First-principles data

Q: What does Boltzmann equation in r²SCAN+U, with O's mass set to 4 give for rock salt NiO (temperature: 300, mass of: O, mass: 4.0)?
A: The mean width of the phonons, as a share of their frequency, at 300 K by the Boltzmann equation in r2SCAN+U, with one element's mass changed is 1.20 %, the share of the lattice thermal conductivity that is tunnelling between modes at 300 K by the Boltzmann equation in r2SCAN+U, with one element's mass changed is 0.00 %, the share of the heat-carrying phonons' scattering that is by four-phonon collisions at 300 K by the Boltzmann equation in r2SCAN+U, with one element's mass changed is 9.0 % and the free path beyond which half of the heat is carried at 300 K by the Boltzmann equation in r2SCAN+U, with one element's mass changed is 173.2 nm.

Q: What does Boltzmann equation in r²SCAN+U, with Mg's mass set to 58.7 give for rhombohedral MgNiO2 [R-3m] (temperature: 300, mass of: Mg, mass: 58.7)?
A: The mean width of the phonons, as a share of their frequency, at 300 K by the Boltzmann equation in r2SCAN+U, with one element's mass changed is 1.66 %, the share of the lattice thermal conductivity that is tunnelling between modes at 300 K by the Boltzmann equation in r2SCAN+U, with one element's mass changed is 0.99 %, the share of the heat-carrying phonons' scattering that is by four-phonon collisions at 300 K by the Boltzmann equation in r2SCAN+U, with one element's mass changed is 5.6 % and the free path beyond which half of the heat is carried at 300 K by the Boltzmann equation in r2SCAN+U, with one element's mass changed is 76.2 nm.

Q: What does Boltzmann equation in r²SCAN+U+rVV10, with V's mass set to 20 give for trigonal MnV3Cl8 [P-3m1] (temperature: 300, mass of: V, mass: 20.0)?
A: The mean width of the phonons, as a share of their frequency, at 300 K by the Boltzmann equation in r2SCAN+U, with one element's mass changed is 1.50 %, the share of the lattice thermal conductivity that is tunnelling between modes at 300 K by the Boltzmann equation in r2SCAN+U, with one element's mass changed is 1.00 %, the share of the heat-carrying phonons' scattering that is by four-phonon collisions at 300 K by the Boltzmann equation in r2SCAN+U, with one element's mass changed is 9.0 % and the free path beyond which half of the heat is carried at 300 K by the Boltzmann equation in r2SCAN+U, with one element's mass changed is 30.0 nm.

Task: estimate the Boltzmann equation in r²SCAN+U, with Hg's mass set to 65 result for rhombohedral Hg4Fe2In3Cr3O16 [R-3m] (temperature: 300, mass of: Hg, mass: 65.0).
Answer: mean width of the phonons, as a share of their frequency, at 300 K by the Boltzmann equation in r2SCAN+U, with one element's mass changed 2.09 %, share of the lattice thermal conductivity that is tunnelling between modes at 300 K by the Boltzmann equation in r2SCAN+U, with one element's mass changed 12.35 %, share of the heat-carrying phonons' scattering that is by four-phonon collisions at 300 K by the Boltzmann equation in r2SCAN+U, with one element's mass changed 10.9 % and free path beyond which half of the heat is carried at 300 K by the Boltzmann equation in r2SCAN+U, with one element's mass changed 30.2 nm

Task: estimate the Boltzmann equation in r²SCAN+U, with Al's mass set to 52 result for AlCr(BO3)2 [R-3] (temperature: 300, mass of: Al, mass: 52.0).
Answer: mean width of the phonons, as a share of their frequency, at 300 K by the Boltzmann equation in r2SCAN+U, with one element's mass changed 0.64 %, share of the lattice thermal conductivity that is tunnelling between modes at 300 K by the Boltzmann equation in r2SCAN+U, with one element's mass changed 0.85 %, share of the heat-carrying phonons' scattering that is by four-phonon collisions at 300 K by the Boltzmann equation in r2SCAN+U, with one element's mass changed 2.2 % and free path beyond which half of the heat is carried at 300 K by the Boltzmann equation in r2SCAN+U, with one element's mass changed 63.9 nm

Q: What does Boltzmann equation in r²SCAN+U, with O's mass set to 48 give for orthorhombic CuPdO2 [Pmna] (temperature: 300, mass of: O, mass: 48.0)?
A: The mean width of the phonons, as a share of their frequency, at 300 K by the Boltzmann equation in r2SCAN+U, with one element's mass changed is 0.48 %, the share of the lattice thermal conductivity that is tunnelling between modes at 300 K by the Boltzmann equation in r2SCAN+U, with one element's mass changed is 0.48 %, the share of the heat-carrying phonons' scattering that is by four-phonon collisions at 300 K by the Boltzmann equation in r2SCAN+U, with one element's mass changed is 8.3 % and the free path beyond which half of the heat is carried at 300 K by the Boltzmann equation in r2SCAN+U, with one element's mass changed is 88.3 nm.

Q: What does Boltzmann equation in r²SCAN+U, with Bi's mass set to 55 give for triclinic Bi3Ni2MnO3(PO4)3 [P-1] (temperature: 300, mass of: Bi, mass: 55.0)?
A: The mean width of the phonons, as a share of their frequency, at 300 K by the Boltzmann equation in r2SCAN+U, with one element's mass changed is 2.20 %, the share of the heat-carrying phonons' scattering that is by four-phonon collisions at 300 K by the Boltzmann equation in r2SCAN+U, with one element's mass changed is 7.0 % and the free path beyond which half of the heat is carried at 300 K by the Boltzmann equation in r2SCAN+U, with one element's mass changed is 28.1 nm.

Task: estimate the Boltzmann equation in r²SCAN+U, with Ca's mass set to 137.3 result for CaCuPt2O6 [Cmmm] (temperature: 300, mass of: Ca, mass: 137.3).
Answer: mean width of the phonons, as a share of their frequency, at 300 K by the Boltzmann equation in r2SCAN+U, with one element's mass changed 0.60 %, share of the lattice thermal conductivity that is tunnelling between modes at 300 K by the Boltzmann equation in r2SCAN+U, with one element's mass changed 1.00 %, share of the heat-carrying phonons' scattering that is by four-phonon collisions at 300 K by the Boltzmann equation in r2SCAN+U, with one element's mass changed 7.0 % and free path beyond which half of the heat is carried at 300 K by the Boltzmann equation in r2SCAN+U, with one element's mass changed 143.0 nm

Task: estimate the Boltzmann equation in r²SCAN+U, with Cu's mass set to 23 result for rhombohedral CuMoO2 [R-3m] (temperature: 300, mass of: Cu, mass: 23.0).
Answer: mean width of the phonons, as a share of their frequency, at 300 K by the Boltzmann equation in r2SCAN+U, with one element's mass changed 0.66 %, share of the lattice thermal conductivity that is tunnelling between modes at 300 K by the Boltzmann equation in r2SCAN+U, with one element's mass changed 0.40 %, share of the heat-carrying phonons' scattering that is by four-phonon collisions at 300 K by the Boltzmann equation in r2SCAN+U, with one element's mass changed 18.7 % and free path beyond which half of the heat is carried at 300 K by the Boltzmann equation in r2SCAN+U, with one element's mass changed 51.9 nm

Q: What does Boltzmann equation in r²SCAN+U, with Hf's mass set to 50.9 give for monoclinic HfV3O8 [Pc] (temperature: 300, mass of: Hf, mass: 50.9)?
A: The mean width of the phonons, as a share of their frequency, at 300 K by the Boltzmann equation in r2SCAN+U, with one element's mass changed is 3.51 %, the share of the lattice thermal conductivity that is tunnelling between modes at 300 K by the Boltzmann equation in r2SCAN+U, with one element's mass changed is 29.79 %, the share of the heat-carrying phonons' scattering that is by four-phonon collisions at 300 K by the Boltzmann equation in r2SCAN+U, with one element's mass changed is 6.1 % and the free path beyond which half of the heat is carried at 300 K by the Boltzmann equation in r2SCAN+U, with one element's mass changed is 17.0 nm.

Q: What does Boltzmann equation in r²SCAN+U, with Pb's mass set to 69 give for monoclinic Pb2MoO4 [P2_1/c] (temperature: 300, mass of: Pb, mass: 69.0)?
A: The mean width of the phonons, as a share of their frequency, at 300 K by the Boltzmann equation in r2SCAN+U, with one element's mass changed is 2.64 %, the share of the lattice thermal conductivity that is tunnelling between modes at 300 K by the Boltzmann equation in r2SCAN+U, with one element's mass changed is 8.35 %, the share of the heat-carrying phonons' scattering that is by four-phonon collisions at 300 K by the Boltzmann equation in r2SCAN+U, with one element's mass changed is 13.4 % and the free path beyond which half of the heat is carried at 300 K by the Boltzmann equation in r2SCAN+U, with one element's mass changed is 57.9 nm.

Task: estimate the Boltzmann equation in r²SCAN+U, with Ni's mass set to 24.3 result for rhombohedral NiSi(BO3)2 [R-3] (temperature: 300, mass of: Ni, mass: 24.3).
Answer: mean width of the phonons, as a share of their frequency, at 300 K by the Boltzmann equation in r2SCAN+U, with one element's mass changed 0.61 %, share of the lattice thermal conductivity that is tunnelling between modes at 300 K by the Boltzmann equation in r2SCAN+U, with one element's mass changed 1.06 %, share of the heat-carrying phonons' scattering that is by four-phonon collisions at 300 K by the Boltzmann equation in r2SCAN+U, with one element's mass changed 3.3 % and free path beyond which half of the heat is carried at 300 K by the Boltzmann equation in r2SCAN+U, with one element's mass changed 40.2 nm